First-principles data

formula & space group & system & functional & remark & result \\
\hline
polar orthorhombic HfO2 & Pca21, orthorhombic & Ta_Hf–Sc_Hf, charge +1, spin 1/2, about C1 symmetry, nucleus: O with 3 Hf at 2.01 to 2.23 Å, 2.57 Å from the atom with the most spin & DD-PBE0 on HSE06 geometries & the electron may be partly the host's own & isotropic part of the ¹⁷O hyperfine tensor -13.0 MHz; ¹⁷O dipolar hyperfine coupling T (A∥ = a_iso + 2T) -15.5 MHz; ¹⁷O NQCC 2.02 MHz; local spin population from Voronoi analysis 0.090 electrons \\
ligand redistribution SnHCl(g) + BH3(g) → SnH2(g) + BH2Cl(g) & - & - & PBE0-D3(BJ)//ωB97X-D3(BJ) & not checked against measurements & enthalpy change of the reaction at 298 K 34.0 kJ mol⁻¹ \\
Si–Ge bond cleavage in Si(GeH3)(OH)2-GeH3 (SiGe cluster model) by HF with HCl in aqueous solution & - & 3 extra explicit H2O, [preassociated etchant] = 1 M, associative mechanism & r²SCAN-D4/SMD//B3LYP-D4 & this method missed its lab check; ωB97M-V's barriers for Ge and SiGe are far above those from measured etch rates & decadic logarithm of the Eyring–Polanyi rate per bond in s⁻¹ at 25 °C with the pre-formed etchant complex at 1 mol dm⁻³ 0.2 \\
reaction Si2H6* → SiH3SiH2* + H* on Si-terminated PtSi(011) (axes b < a < c) precovered with 4.4 PF3 per nm² & - & supercell area of 1.58 nm² & harmonic transition-state theory on r²SCAN+rVV10//rev-vdW-DF2 & the same calculation in rev-vdW-DF2 missed its lab check on clean surfaces' barriers; the layer has a lower arrangement that the search missed; the barrier may be too high, as the path starts above the reactants' lowest state; counts from the reactant's rearranged layer; the top may be too high, as its layer is in a higher form than the reactant's; the search may have missed a lower arrangement of the layer & base-10 logarithm of the reaction probability per incident gas molecule at 300 °C, if not blocked by the layer -12.3 \\
the reaction Ni(dmap)2* → Ni(dmap)* + dmap* on Ni/Si-terminated NiSi(111) & - & dmap: 1-dimethylamino-2-propoxide & r²SCAN+rVV10//rev-vdW-DF2 & the same calculation in rev-vdW-DF2 missed its lab check & activation energy from the adsorbed reactant 0.39 eV; apparent activation barrier, referenced to the gas-phase reactant -4.68 eV \\
AlN & - & C_N–C_N, most stable geometry for each charge state & r²SCAN & the spin is unsure; not checked against measurements & trace of the relaxation volume tensor for q = +2, E_F at the VBM 11.9 Å^3; Ω_rel for q = +2 with E_F at the conduction-band minimum 25.4 Å^3; biaxial strain coefficient of the formation energy ((001) plane, tensile strain positive) in charge state +2, Fermi energy at the valence-band maximum -74 meV/%; lowest slope of formation energy vs. tensile strain among defect orientations, uniaxial stress along [100], charge +2, Fermi level at the valence band maximum -42 meV/%; formation energy change per unit tensile strain under [100] uniaxial stress, highest value over orientations, q = +2, E_F at the valence band maximum 5 meV/% \\
AlEt3 adsorbed on Si0.5Ge0.5(100)-(2×1), with one Cl on each dimer atom & - & coverage 0.82 per nm², reacted: split into AlC4H10Cl (with Cl from the surface, unbound) and C2H5 (on Si), 1 Al-C bond opened & HSE06-D3//r²SCAN+rVV10 & not checked against measurements; one random arrangement of the alloy; counts from the monomer, though the vapour can be largely dimers; other products may be lower & reaction energy for chemisorption from the gas, with reaction at the surface (negative = exothermic) -1.86 eV \\
α-cristobalite SiO2(101) with 4.9 single silanols per nm² & - & etch step (*NH)2(*O)SiF + H(g) → (*NH)2SiHF + *O• (H• breaking the Si-O back bond, from the Si side; NH in place of two of the site's O neighbours), 1.63 nm² cell & r²SCAN+rVV10 & the saddle may be that of another motion & ΔE_ZPE, adsorbed reactant to TS 0.13 eV; zero-point correction to the barrier measured from the separated reactants 0.16 eV \\
SiH3CH3 adsorbed on Ni-terminated δ-Ni2Si(100) (axes b < a < c) precovered with 5.7 Cl per nm² & - & supercell area of 1.05 nm² & r²SCAN+rVV10//rev-vdW-DF2 & the same calculation in rev-vdW-DF2 missed its lab check on clean surfaces & binding energy to the surface (negative if bound) -1.79 eV \\
amorphous oxide with a metal composition of In:Ga:Zn = 1:2:1 & - & O atom (bonded to 1 In, 1 Ga and 2 Zn; 3.25 Å from the defect) at an O vacancy holding one H (charge -1; as H on metal; the missing O was bonded to 1 In, 1 Ga and 1 Zn; nearest metals Zn at 1.7 Å, Ga at 1.9 Å, In at 2.6 Å, Ga at 3.0 Å and Ga at 3.4 Å) & r²SCAN & such values missed their lab check; a learned potential made the glass; it may ionize in a larger cell; metals trap two of the electrons, and in HSE06 such forms are almost never as stable as charge +1 & C_Q(¹⁷O) 3.10 MHz; quadrupolar asymmetry parameter η_Q 0.29 \\
clean α-Al2O3(0001) surface & - & ordered monolayer of the carboxylic acid C12H24O2 (R-COOH → RCOO* + H*, R = undecyl, H* on a surface anion), 2.56 molecules per square nanometre, with 1 in the computational cell & BEEF-vdW on rev-vdW-DF2 geometries & this kind of calculation missed its lab check; such changes were mostly too negative & surface-dipole contribution to the work function change on coating (vacuum-level step, no band bending) -0.86 eV \\
amorphous Ta2O5 surface with OH at an areal density of 4.7 nm⁻² & - & C atom (in C6H16HfN2; bonded to 2 H, N and C; one of 2 alike) of the adsorbed product of the step O-H* + O-Hf(NEtMe)3* → (O)2Hf(NEtMe)2* + HNEtMe (earlier: Hf(NEtMe)4 binds at O-H and loses NEtMe as HNEtMe), at a coverage of 0.79/nm² & r²SCAN on r²SCAN+rVV10 geometries & one small patch, and a learned potential made the glass; the surface is metastable, as it has a lower form; the product may have lower forms & atoms-in-molecules (AIM) charge on C in the ground state 0.40 e; C Bader charge (core-hole state, incl. hole charge) -0.73 e; number of electrons gained by the adsorbate on core-hole formation from Bader analysis, which overestimates the charge transfer 0.11 \\
reaction RuCp2* → Ru(cyclo[CCHCHCHCH])(Cp)* + H* on Al-terminated RuAl(100) precovered with 2.5 (Cp) per nm² & - & supercell area of 1.61 nm² & harmonic transition-state theory on r²SCAN+rVV10//rev-vdW-DF2 & the same calculation in rev-vdW-DF2 missed its lab check on clean surfaces' barriers; the saddle has no imaginary mode on a rigid slab; the barrier may be too low, as DFT didn't follow the whole path; DFT didn't follow the whole path; may be too fast, as any rise to the separated fragments isn't counted & log10 of the rate constant of the forward reaction in s⁻¹ at 200 °C -5.7; log10 of the rate constant of the forward reaction in s⁻¹ at 300 °C -2.8; log10 of the rate constant of the forward reaction in s⁻¹ at 400 °C -0.7; base-10 logarithm of the reaction probability per incident gas molecule at 300 °C, if not blocked by the layer -13.2 \\
tetragonal LaSi2 & I41/amd, tetragonal & random distribution of lanthanum vacancies, c = 6.2/100 per lattice site, or 19% relative to La sites only & r²SCAN on PBEsol geometries & from only two cells & approx. La share of PDOS(E_F) 53 %; approx. Si share of PDOS(E_F) 47 % \\
amorphous Ga-Zn oxide (Ga:Zn = 1:1) & - & O atom (bonded to 2 Ga and 1 Zn; 2.53 Å from the defect) at an O vacancy holding one H (charge +1; as H on metal; the missing O was bonded to 1 Ga and 2 Zn; nearest metals Zn at 2.0 Å, Ga at 2.1 Å, Zn at 2.3 Å, Ga at 2.9 Å and Ga at 3.2 Å) & r²SCAN & not checked against measurements; a learned potential made the glass; without the cell's charged background, about 0.2 eV higher per unit of positive charge; with the core hole its sign may differ & initial-state oxygen 1s core-electron binding energy minus its mean value in the film without defects 0.22 eV; initial-state O 1s core-level binding energy shift relative to the same atom in the defect-free structure -0.17 eV \\
excess fluorine atom in a-W2C & - & in one cell, at the most stable site, with nearby atoms W 2.21, W 2.25, W 2.39, C 2.50, W 2.62, W 2.79 Å away, without zero-point energy & PBEsol on rescaled r²SCAN geometries & not checked against measurements; a most stable site has a host atom moved to another place, and a lower one may have been missed; a learned potential made the glass & absorption energy per atom at the most stable site relative to F2 gas -1.49 eV \\
LiAl & Fd-3m & rearranged defect that replaces one Al with N & r²SCAN & - & Δr(N, nearest ideal Al site) 1.56 Å \\
orthorhombic RhSi & Pnma, orthorhombic & one He atom captured by the Rh monovacancy, He coordinated by 6 Si and 4 Rh & r²SCAN+rVV10 on rescaled r²SCAN geometries & not checked against measurements & binding energy of interstitial helium to the vacancy excluding ZPE (positive for attraction) 2.24 eV; He–vacancy binding energy (relative to interstitial He, positive for attraction, with r2SCAN ZPE correction) 2.27 eV \\
wurtzite GaN co-doped with Zn (8.33% of cation sites) and Zr (8.33% of cation sites) & - & film orientation (0001), biaxial strain +2%, one Ga40Zn4Zr4N48 SQS, switching path: uniform, via layered hexagonal & r²SCAN+rVV10 & - & average displacement of the anions with respect to the cations 1.161 Å; mean effective charge of an anion over its switching displacement -3.05 e \\
OsAl & Pm-3m & Si on Al's site & optB86b-vdW on r²SCAN geometries & not checked against measurements & Si impurity formation energy, referenced to bulk Si and bulk Al -0.20 eV \\
c-BN & - & v_B–O_N, charge -1, spin 1/2, about Cs symmetry, nucleus: N with 4 B at 1.56 to 1.59 Å, 2.44 Å from the atom with the most spin, mean of 2 alike & PBEsol on HSE06 geometries & - & isotropic hyperfine parameter A_iso of ¹⁴N 5.60 MHz; dipolar hyperfine coupling T of ¹⁴N (A∥ = A_iso + 2T) 2.08 MHz; C_Q(¹⁴N) 0.06 MHz; local spin population from Voronoi analysis 0.033 electrons \\
tetragonal MoSi2 & I4/mmm, tetragonal & (001) cleavage with Sb replacing Si atoms at the fracture plane, C11b-type structure, Sb coverage 2.44 nm⁻² (1 per 4 in-plane primitive cells), neutral supercell, cut across a 1.33 Å interplanar gap, both faces Si-terminated & r²SCAN & - & traction at a rigid opening displacement of 0.25 Å 24.0 GPa; traction at a rigid opening displacement of 0.45 Å 30.5 GPa; traction at a rigid opening displacement of 0.57 Å 31.3 GPa; traction at a rigid opening displacement of 0.65 Å 31.0 GPa; traction at a rigid opening displacement of 0.9 Å 27.0 GPa; traction at a rigid opening displacement of 1.4 Å 13.8 GPa \\
cubic Si & Fd-3m, cubic & Au interstitial at the 30° Shockley partial dislocation, Burgers vector 1/6⟨112⟩, line along ⟨110⟩, glide plane (111), core structure: glide set, with its core atoms paired along the line, one defect per 15.4 Å of line & r²SCAN & not checked against measurements & core-site defect level (+1/0) above bulk E_v 0.31 eV; core-site defect level (0/-1) above bulk E_v 0.61 eV; bulk defect level (+1/0) above E_v 0.68 eV; bulk defect level (0/-1) above E_v 0.70 eV \\
single Cr atom on free-standing 1L 1H-MoS2 with one S vacancy in the upper face at ε = +4% (biaxial tension) & - & - & rev-vdW-DF2 on r²SCAN+rVV10 geometries & not checked against measurements; the top is a crossing of two electronic states; assumes that the spin changes freely & through-sheet diffusion barrier from above, starting at the landing site 2.25 eV; permeation barrier through the sheet from the lower side, relative to the adsorption site where the atom lands 1.29 eV \\